Task: estimate the Stillinger-Weber (force field) result for Zn2Hg2SSe3 [P3m1] (+2.4% biaxial strain in the (0001) plane).
Answer: V/N 25.3 Å3/atom

Task: estimate the r²SCAN+D3(BJ) result for VMoS3Se [No. 156].
Answer: V/N 18.3 Å3/atom